Computed values

B2NP (P3m1) / GFN1-xTB (tight binding) / hole effective mass (harmonic mean over directions): 0.366 m0 / shear modulus (VRH average): 174.3 GPa / Young's modulus (Voigt–Reuss–Hill average): 412.8 GPa / C$_{11}$: 435.3 GPa / C$_{12}$: 85.22 GPa
Mo$_2$PbBaO$_8$ (I-4) / revTPSS / hole effective mass (harmonic mean over directions): 2.464 m0
ZnCdSSe (R3m) / PW91 / hole effective mass (harmonic mean over directions): 0.243 m0
B$_2$AlAs$_3$ (I-4m2) / DFT-LDA / hole effective mass (harmonic mean over directions): 0.239 m0